glassy Ta2O5–Al2O3 (51 mol% Ta2O5, 49 mol% Al2O3) / r2SCAN+rVV10 (remark: a learned potential made the glass; this method failed its lab check; its conductivities tend to be low) / kAF (T = 600 K) 0.901 W/(m·K)
glassy Si32As24Se44 (at.%) / r2SCAN+rVV10 (remark: a learned potential made the glass; this method failed its lab check; its conductivities tend to be low) / kAF (T = 600 K) 0.170 W/(m·K)
glassy Si0.72Ca0.17Y0.11O0.91N0.58 / r2SCAN+rVV10 (remark: a learned potential made the glass; this method failed its lab check; its conductivities tend to be low) / kAF (T = 100 K) 0.404 W/(m·K) / kAF (T = 150 K) 0.585 W/(m·K) / kAF (T = 200 K) 0.715 W/(m·K) / kAF (T = 250 K) 0.810 W/(m·K) / kAF (T = 400 K) 0.978 W/(m·K) / kAF (T = 500 K) 1.04 W/(m·K)
amorphous Sn45Zn40W15 oxide / r2SCAN+rVV10 (remark: a learned potential made the glass; this method failed its lab check; its conductivities tend to be low) / kAF (T = 100 K) 0.416 W/(m·K) / kAF (T = 150 K) 0.543 W/(m·K) / kAF (T = 200 K) 0.629 W/(m·K) / kAF (T = 250 K) 0.687 W/(m·K) / kAF (T = 400 K) 0.780 W/(m·K) / kAF (T = 500 K) 0.808 W/(m·K)
amorphous Si69H20N11 at 2.355 g/cm³ / r2SCAN+rVV10 (remark: a learned potential made the glass; this method failed its lab check; its conductivities tend to be low) / kAF (T = 100 K) 0.390 W/(m·K) / kAF (T = 150 K) 0.518 W/(m·K) / kAF (T = 200 K) 0.596 W/(m·K) / kAF (T = 250 K) 0.644 W/(m·K) / kAF (T = 400 K) 0.711 W/(m·K) / kAF (T = 500 K) 0.730 W/(m·K)
amorphous Ge6S57Se37 / r2SCAN+rVV10 (remark: a learned potential made the glass; this method failed its lab check; its conductivities tend to be low) / kAF (T = 100 K) 0.117 W/(m·K) / kAF (T = 150 K) 0.123 W/(m·K) / kAF (T = 200 K) 0.126 W/(m·K) / kAF (T = 250 K) 0.127 W/(m·K) / kAF (T = 400 K) 0.129 W/(m·K) / kAF (T = 500 K) 0.129 W/(m·K)
glassy As8Te60S32 (at.%) / r2SCAN+rVV10 (remark: a learned potential made the glass; this method failed its lab check; its conductivities tend to be low) / kAF (T = 100 K) 0.135 W/(m·K) / kAF (T = 150 K) 0.140 W/(m·K) / kAF (T = 200 K) 0.143 W/(m·K) / kAF (T = 250 K) 0.144 W/(m·K) / kAF (T = 400 K) 0.145 W/(m·K) / kAF (T = 500 K) 0.145 W/(m·K)
glassy B18H5Si77 (ρ = 2.435 g/cm³) / r2SCAN+rVV10 (remark: a learned potential made the glass; this method failed its lab check; its conductivities tend to be low) / kAF (T = 100 K) 0.434 W/(m·K) / kAF (T = 150 K) 0.574 W/(m·K) / kAF (T = 200 K) 0.654 W/(m·K) / kAF (T = 250 K) 0.702 W/(m·K) / kAF (T = 400 K) 0.766 W/(m·K) / kAF (T = 500 K) 0.783 W/(m·K)